First-principles data

Compound; Case; Functional; Remark; Result
H-terminated Si(111) (one H per surface Si atom); etch step (*Si)SiH2Cl + HF(g) + H2O(g) → *SiH + H2O(g) + SiH2ClF(g) (HF breaking the last Si-Si back bond, with H2O as the proton's relay), 1.15 nm² supercell; r2SCAN+rVV10; not checked against measurements; "pre-reaction coadsorption energy of the two molecules (negative values indicate binding) -0.73 eV; reaction energy from separated reactants to separated products -1.10 eV; reaction energy from separated reactants to adsorbed products -1.51 eV; energy required to desorb both gaseous products 0.41 eV"
amorphous Si3N4 with 4.3 NH2 and 4.3 NH per nm²; etch step (*N)3SiF + HF(g) + H2O(g) → (*N)2SiF2 + *NH + H2O(g) (HF breaking the Si-N back bond, with H2O as the proton's relay), site with one Si atom initially bonded to one F (1.59 Å) and three N (1.73, 1.76, 1.78 Å), 1.16 nm² surface cell; RPBE//r2SCAN+rVV10; "not checked against measurements; one patch of a glass that a learned potential made; one site of one small amorphous model; the surface is metastable, as it has a lower form"; "ΔE_co-ads of the two molecules prior to reaction (negative means binding) -0.84 eV; energy of the separated products relative to the separated reactants, at the most favourable site found -1.57 eV"
amorphous SiO₂ with a surface OH concentration of 4.1 × 10¹⁴ cm⁻²; "etch step (*O)SiF3 + HF(g) + H2O(g) → *OH + H2O(g) + SiF4(g) (HF breaking the last Si-O back bond, with H2O as the proton's relay; once the site has reacted with 2 HF), four-coordinate silicon site, initial bond distances 1.56, 1.57 and 1.57 Å to fluorine and 1.60 Å to oxygen, 1.45 nm² cell"; ωB97M-V//r2SCAN+rVV10; "not checked against measurements; one patch of a glass that a learned potential made; one site of one small amorphous model; the surface is metastable, as it has a lower form"; "ΔE_co-ads of the two molecules prior to reaction (negative means binding) -1.11 eV; reaction energy from the separated reactants to the separated products -0.17 eV; reaction energy from the separated reactants to the adsorbed products, before desorption -0.81 eV; E_des of both gaseous products 0.64 eV"
Si0.5Ge0.5(100)-(2×1), with one H on each dimer atom; "etch step (*Si)2SiF2 + HF(g) + H2O(g) → (*Si)SiF3 + *SiH + H2O(g) (HF breaking the Si-Si back bond, with H2O as the proton's relay; once the site has reacted with 1 HF), at the Si that starts bonded to F at 1.60, F at 1.61, Si at 2.34 and Si at 2.35 Å, whose 2.35 Å bond breaks, 1.22 nm² cell"; HSE06-D3(BJ)//r2SCAN+rVV10 with a ωB97M-V cluster correction; "not checked against measurements; one random arrangement of the alloy"; "pre-reaction coadsorption energy of the two molecules (negative values indicate binding) -0.75 eV; reaction energy from separated reactants to separated products -1.32 eV; reaction energy from separated reactants to adsorbed products -1.44 eV; desorption energy E_des of the volatile product 0.12 eV"